Calculated properties

Q: What does ωB97M-V/SMD//B3LYP-D4 with no outer waters give for the ligand exchange [Pt(OH)4(H2O)2] + C3H4O4 → [Pt(C3H2O4)(OH)2(H2O)2] + 2 H2O in water (ligand, in any protonation state: malonate) (remark: not checked against measurements, and ωB97M-V/SMD's mean absolute error on binding constants is 9.3 log units)?
A: The log10(Keq) at T = 25 °C is 9.4 and the standard Gibbs free energy of reaction at 25 °C is -53.6 kJ/mol.

Q: What does ωB97M-V/C-PCM//B3LYP-D4 with no outer waters give for [TaO(OH)3(H2O)2](aq) + C5H9NO4(aq) = [Ta(C5H8NO4)(OH)4(H2O)](aq) + H2O (ligand, in any protonation state: L-glutamate) (remark: not checked against measurements, and ωB97M-V/SMD's mean absolute error on binding constants is 9.3 log units)?
A: The log10(Keq) at T = 25 °C is 6.3.

Task: estimate the PBE0-D3(BJ)/SMD//B3LYP-D4 with 12 explicit outer waters result for [MoO2(C2H2O4)(C2O4)(OH)]⁻ + C2H2O4 = [MoO2(C2HO4)(C2H2O4)(C2O4)]⁻ + H2O (aqueous) (ligand, in any protonation state: oxalate) (remark: not checked against measurements, and ωB97M-V/SMD's mean absolute error on binding constants is 2.5 log units).
Answer: log10(Keq) at T = 25 °C -3.7

Task: estimate the r²SCAN-D4/SMD//B3LYP-D4 with 12 explicit outer waters result for the aqueous equilibrium [Pt(OH)4(H2O)2] + NH3 ⇌ [Pt(NH3)(OH)4(H2O)] + H2O (remark: not checked against measurements, and ωB97M-V/SMD's mean absolute error on binding constants is 2.5 log units).
Answer: log10(Keq) at T = 25 °C 11.6

Q: What does r²SCAN-D4/SMD//B3LYP-D4 with no outer waters give for the aqueous equilibrium [As(C2H3O2)(OH)2] + C2H4O2 ⇌ [As(C2H3O2)2(OH)] + H2O (ligand, in any protonation state: acetate) (remark: not checked against measurements, and ωB97M-V/SMD's mean absolute error on binding constants is 9.3 log units)?
A: The log10(Keq) at T = 25 °C is -3.5.

Q: What does ωB97M-V/SMD//B3LYP-D4 with no outer waters give for the aqueous equilibrium [As(C2O4)(OH)4]⁻ + C2H2O4 ⇌ [As(C2O4)2(OH)2]⁻ + 2 H2O (ligand, in any protonation state: oxalate) (remark: not checked against measurements, and ωB97M-V/SMD's mean absolute error on binding constants is 9.3 log units)?
A: The log10(Keq) at T = 25 °C is 3.6 and the standard Gibbs free energy of reaction at 25 °C is -20.7 kJ/mol.

Q: What does DLPNO-CCSD(T)/CBS//B3LYP-D4 plus ωB97M-V/SMD solvation with no outer waters give for the conversion of [Ge(OH)5]⁻ by C2H4O3 into [Ge(C2H2O3)(OH)3]⁻ plus 2 H2O in aqueous solution (ligand, in any protonation state: glycolate) (remark: not checked against measurements, and ωB97M-V/SMD's mean absolute error on binding constants is 9.3 log units)?
A: The log10(Keq) at T = 25 °C is 12.2.

Q: What does ωB97M-V/SMD//B3LYP-D4 with 12 explicit outer waters give for the aqueous equilibrium [Hf(OH)4(H2O)2] + C7H5NO4 ⇌ [Hf(C7H3NO4)(OH)2(H2O)2] + 2 H2O (ligand, in any protonation state: dipicolinate) (remark: not checked against measurements, and ωB97M-V/SMD's mean absolute error on binding constants is 2.5 log units)?
A: The log10(Keq) at T = 25 °C is 20.8 and the standard Gibbs free energy of reaction at 25 °C is -118.5 kJ/mol.

Q: What does ωB97M-V/C-PCM//B3LYP-D4 with no outer waters give for [MoO2(C2HO4)2(H2O)](aq) + C2H2O4(aq) = [MoO2(C2HO4)2(C2H2O4)](aq) + H2O (ligand, in any protonation state: oxalate) (remark: not checked against measurements, and ωB97M-V/SMD's mean absolute error on binding constants is 9.3 log units)?
A: The log10(Keq) at T = 25 °C is -4.4.

Task: estimate the PBE0-D3(BJ)/SMD//B3LYP-D4 with no outer waters result for the aqueous-phase ligand substitution step [MoO3(C3H2O4)(H2O)]²⁻ + C3H4O4 ⇄ [MoO2(C3H2O4)(C3H3O4)(OH)]²⁻ + H2O (ligand, in any protonation state: malonate) (remark: not checked against measurements, and ωB97M-V/SMD's mean absolute error on binding constants is 9.3 log units).
Answer: log10(Keq) at T = 25 °C 6.2

Task: estimate the ωB97M-V/SMD//B3LYP-D4 with no outer waters result for the aqueous equilibrium [MoO4]²⁻ + H3PO4 ⇌ [MoO3(HPO4)]²⁻ + H2O (ligand, in any protonation state: phosphate) (remark: not checked against measurements, and ωB97M-V/SMD's mean absolute error on binding constants is 9.3 log units).
Answer: log10(Keq) at T = 25 °C 9.4 and standard Gibbs free energy of reaction at 25 °C -53.5 kJ/mol

Q: What does PBE0-D3(BJ)/SMD//B3LYP-D4 with 12 explicit outer waters give for the conversion of [WO3(OH)]⁻ and C6H6O into [WO2(C6H5O)(OH)2]⁻ in water (ligand, in any protonation state: phenolate) (remark: not checked against measurements, and ωB97M-V/SMD's mean absolute error on binding constants is 2.5 log units)?
A: The log10(Keq) at T = 25 °C is -4.2.

Task: estimate the LC-ωPBE-D3(BJ)/SMD//B3LYP-D4 with no outer waters result for the ligand exchange [TeO(OH)2(H2O)] + C6H6O2 → [Te(C6H4O2)(OH)2] + 2 H2O in water (ligand, in any protonation state: catecholate) (remark: not checked against measurements, and ωB97M-V/SMD's mean absolute error on binding constants is 9.3 log units).
Answer: log10(Keq) at T = 25 °C 4.9

Task: estimate the PBE0-D3(BJ)/SMD//B3LYP-D4 with no outer waters result for the conversion of [Sb(OH)6]⁻ by C6H8O7 into [Sb(C6H5O7)(OH)3]⁻ plus 3 H2O in aqueous solution (ligand, in any protonation state: citrate) (remark: not checked against measurements, and ωB97M-V/SMD's mean absolute error on binding constants is 9.3 log units).
Answer: log10(Keq) at T = 25 °C 12.8

Task: estimate the ωB97M-V/SMD//B3LYP-D4 with 12 explicit outer waters plus a DLPNO-CCSD(T) correction found without them result for the aqueous equilibrium [MoO3(OH)]⁻ + C6H6O3 ⇌ [MoO3(C6H5O3)(H2O)]⁻ (ligand, in any protonation state: maltolate) (remark: not checked against measurements, and ωB97M-V/SMD's mean absolute error on binding constants is 2.5 log units).
Answer: log10(Keq) at T = 25 °C 5.6

Task: estimate the PBE0-D3(BJ)/SMD//B3LYP-D4 with 12 explicit outer waters result for [Hf(OH)4(H2O)2](aq) + C5H9NO2(aq) = [Hf(C5H9NO2)(OH)4(H2O)](aq) + H2O (ligand, in any protonation state: L-prolinate) (remark: not checked against measurements, and ωB97M-V/SMD's mean absolute error on binding constants is 2.5 log units).
Answer: log10(Keq) at T = 25 °C 2.3

Task: estimate the ωB97M-V/SMD//B3LYP-D4 with 12 explicit outer waters result for the reaction [Hf(OH)2(H2O)6]²⁺ + C10H16N2O8 ⇌ [Hf(C10H14N2O8)(H2O)2]²⁺ + 6 H2O in aqueous solution (ligand, in any protonation state: ethylenediaminetetraacetate) (remark: not checked against measurements, and ωB97M-V/SMD's mean absolute error on binding constants is 2.5 log units).
Answer: log10(Keq) at T = 25 °C 15.6 and standard Gibbs free energy of reaction at 25 °C -89.2 kJ/mol

Q: What does ωB97M-V/C-PCM//B3LYP-D4 with no outer waters give for the ligand exchange [Mo(OH)4(H2O)2] + C6H8O7 → [Mo(C6H6O7)(OH)2(H2O)] + 3 H2O in water (ligand, in any protonation state: citrate) (remark: not checked against measurements, and ωB97M-V/SMD's mean absolute error on binding constants is 9.3 log units)?
A: The log10(Keq) at T = 25 °C is 10.7.

Task: estimate the PBE0-D3(BJ)/SMD//B3LYP-D4 with 12 explicit outer waters result for [Hf(OH)4(H2O)2](aq) + C6H6O3(aq) = [Hf(C6H5O3)(OH)3(H2O)2](aq) + H2O (ligand, in any protonation state: maltolate) (remark: not checked against measurements, and ωB97M-V/SMD's mean absolute error on binding constants is 2.5 log units).
Answer: log10(Keq) at T = 25 °C 7.8

Q: What does ωB97M-V/C-PCM//B3LYP-D4 with no outer waters give for [NbO(H2PO4)(OH)2(H2O)2](aq) + H3PO4(aq) = [NbO(H2PO4)2(OH)(H2O)2](aq) + H2O (ligand, in any protonation state: phosphate) (remark: not checked against measurements, and ωB97M-V/SMD's mean absolute error on binding constants is 9.3 log units)?
A: The log10(Keq) at T = 25 °C is 6.9.

Task: estimate the r²SCAN-D4/SMD//B3LYP-D4 with 12 explicit outer waters result for [MoO(OH)3(H2O)](aq) + C2H8O7P2(aq) = [MoO(C2H6O7P2)(OH)(H2O)2](aq) + H2O (ligand, in any protonation state: 1-hydroxyethane-1,1-diphosphonate) (remark: not checked against measurements, and ωB97M-V/SMD's mean absolute error on binding constants is 2.5 log units).
Answer: log10(Keq) at T = 25 °C 5.3

Q: What does r²SCAN-D4/SMD//B3LYP-D4 with 12 explicit outer waters give for the conversion of [As(HPO4)(OH)4]⁻ and H3PO4 into [As(H2PO4)2(OH)4]⁻ in water (ligand, in any protonation state: phosphate) (remark: not checked against measurements, and ωB97M-V/SMD's mean absolute error on binding constants is 2.5 log units)?
A: The log10(Keq) at T = 25 °C is -5.0.

Task: estimate the r²SCAN-D4/SMD//B3LYP-D4 with no outer waters result for [SiO(OH)3]⁻ + C6H6O = [SiO(C6H5O)(OH)2]⁻ + H2O (aqueous) (ligand, in any protonation state: phenolate) (remark: not checked against measurements, and ωB97M-V/SMD's mean absolute error on binding constants is 9.3 log units).
Answer: log10(Keq) at T = 25 °C -2.8

Q: What does r²SCAN-D4/SMD//B3LYP-D4 with no outer waters give for the aqueous equilibrium [WO3(H2SiO4)]²⁻ + H4SiO4 + H2O ⇌ [WO2(H2SiO4)(H3SiO4)(OH)(H2O)]²⁻ (ligand, in any protonation state: silicate) (remark: not checked against measurements, and ωB97M-V/SMD's mean absolute error on binding constants is 9.3 log units)?
A: The log10(Keq) at T = 25 °C is 2.8.